Calculated properties

r2SCAN+rVV10 gives PdC$_{8}$O$_{2}$N$_{2}$H$_{10}$I$_{2}$ (No. 2) an electron mass (at 2° from [01−1]) of 0.77 m_e and an electron mass (at 8° from [011]) of 9.7 m_e.
r2SCAN gives CePuPt$_{2}$As$_{2}$ (No. 164) a calculated band gap with spin-orbit coupling of 0.00 eV.
r2SCAN shifted to the HSE06 gap gives Na$_{2}$AgZrF$_{8}$ (No. 65) a refractive index at long wavelengths of 1.51, an electronic permittivity of 2.28, a refractive index at 589 nm of 1.54, a birefringence at long wavelengths of 0.168, a birefringence at 589 nm of 0.222 and a Abbe number of 12.
r2SCAN+rVV10 predicts that SbAsP$_{2}$ (No. 8) has a gap slope with pressure of -216 meV/GPa, a calculated gap slope with log volume of 5.09 eV and a hydrostatic bulk modulus of 23.6 GPa.
r2SCAN gives Ti$_{3}$Pd$_{2}$Zn$_{3}$ (No. 71) a calculated band gap of 0.00 eV.
r2SCAN predicts that La$_{2}$CuAu$_{2}$ (No. 12) has an electrons per atom (filled shells, La 5d) of 2.2, a band centre from the Fermi level (filled shells, La 5d) of -2.37 eV, an electrons per atom (filled shells, La 4f) of 0.2, a band centre from the Fermi level (filled shells, La 4f) of -2.25 eV, an electrons per atom (filled shells, Cu 3d) of 9.7 and a band centre from the Fermi level (filled shells, Cu 3d) of -2.99 eV.
r2SCAN+rVV10 predicts that Ba$_{2}$GeAsP (No. 11) has a states at the Fermi level per eV per atom of its element (Ba 5d) of 0.23, a states at the Fermi level per eV per atom of its element (Ge 4s) of 0.077, a states at the Fermi level per eV per atom of its element (Ge 4p) of 0.37, a states at the Fermi level per eV per atom of its element (As 4s) of 0.002, a states at the Fermi level per eV per atom of its element (As 4p) of 0.19 and a states at the Fermi level per eV per atom of its element (P 3p) of 0.32.
r2SCAN shifted to the HSE06 gap predicts that SrYAgS$_{3}$ (No. 62) has a refractive index at long wavelengths of 2.40, an electronic permittivity of 5.76, a refractive index at 589 nm of 2.54, a birefringence at long wavelengths of 0.047, a birefringence at 589 nm of 0.054 and an onset of direct absorption at 1 per μm of 3.02 eV.
r2SCAN predicts that HfRuTe (No. 216) has an elastic constant (C11) of 249 GPa, an elastic constant (C12) of 111 GPa and an elastic constant (C44) of 65.1 GPa.
r2SCAN predicts that GdPaRu$_{2}$ (No. 123) has an interband ε2 (3 eV) of 23 and an interband ε2 (5 eV) of 11.
r2SCAN+rVV10 predicts that AgHgSbSe$_{2}$ (No. 11) has an electron density of states mass of 2.3 m_e, an effective density of conduction states at 300 K of 8.8e+19 per cm³, a distance to the next conduction band of 0.10 eV, a hole mass of 0.34 m_e, a hole density of states mass of 0.44 m_e and an effective density of valence states at 300 K of 7.3e+18 per cm³.
r2SCAN gives Sc$_{5}$TiAg$_{4}$ (No. 123) a mean Bader basin volume (Sc) of 12.7 Å³, a mean Bader basin volume (Ti) of 27.1 Å³ and a mean Bader basin volume (Ag) of 27.8 Å³.
r2SCAN+rVV10 gives MgInF3 (C2/m) a shear modulus of 14.1 GPa, a Young's modulus of 35.6 GPa, a Poisson ratio of 0.26, a density of 4.12 g/cm³, a hydrostatic bulk modulus of 20.3 GPa and a universal anisotropy index of 3.1.
r2SCAN gives CaPt3Cu2 (P6/mmm) a states at Fermi level with spin-orbit coupling of 0.52 per eV per atom and a cohesive energy with spin-orbit coupling of 4.76 eV/atom.
r2SCAN gives MgPtAu$_{2}$ (No. 123) a unscreened plasma energy of free electrons of 5.33 eV, a least unscreened plasma energy over polarisations of 4.28 eV, a plasmonic quality −ε1/ε2 at 633 nm of 0.38, a sunlight absorbed by an opaque piece of 36 %, a daylight through a 10 nm film of 22 % and a mean interband ε2 from 800 to 2500 nm of 36.
r2SCAN gives Rb$_{2}$K$_{2}$IrO$_{4}$ (No. 12) a mean electron mass of 9.20 electron masses.
r2SCAN+U gives CoRhTeO$_{6}$ (No. 163) a states at the Fermi level per eV per atom of its element (Co 3d) of 0.30, a states at the Fermi level per eV per atom of its element (Rh 4d) of 1.70, a states at the Fermi level per eV per atom of its element (Te 5s) of 0.017, a states at the Fermi level per eV per atom of its element (Te 5p) of 0.029 and a states at the Fermi level per eV per atom of its element (O 2p) of 0.29.
r2SCAN+rVV10 predicts that Rb$_{3}$UPu$_{2}$Se$_{6}$ (No. 12) has a hole mass (along a) of 2.2 m_e and a hole mass (along b) of 6.5 m_e.
r2SCAN predicts that Sr$_{2}$Rh$_{4}$ZnSn$_{3}$ (No. 115) has a permittivity at 633 nm (ε1) of -5.7 and a permittivity at 633 nm (ε2) of 16.
r2SCAN predicts that Y$_{2}$PtCu$_{3}$Ga$_{4}$ (No. 115) has a width of hyperbolic range of 0.00 eV and a mean interband ε2 from 800 to 2500 nm of 35.
r2SCAN+rVV10 gives USr2K2Se6 (C2/m) an electrons per atom (filled shells, K 3p) of 6.0, a band centre from the valence band top (filled shells, K 3p) of -13.07 eV, an electrons per atom (filled shells, U 6d) of 2.9, an electrons per atom (filled shells, U 5f) of 2.8, a band centre from the valence band top (filled shells, U 5f) of -0.90 eV and an electrons per atom (filled shells, Se 4p) of 4.8.
r2SCAN+rVV10 gives C$_{2}$H$_{4}$Ba$_{2}$F$_{2}$O$_{6}$S$_{2}$ (No. 14) a gap slope with pressure of 105 meV/GPa, a calculated gap slope with log volume of -4.51 eV, a calculated least direct gap slope with log volume of -4.36 eV and a hydrostatic bulk modulus of 43.0 GPa.
r2SCAN gives CaIrPd (No. 74) an absorption of a small sphere in water (400 to 700 nm) of 17 μm²/μm³ and an absorption of a small sphere in water (700 to 1350 nm) of 3.8 μm²/μm³.
r2SCAN predicts that FeIr$_{3}$Al$_{2}$ (No. 123) has a nearest neighbours (Ir–Al) of 2.58 Å and a nearest neighbours (Fe–Ir) of 2.61 Å.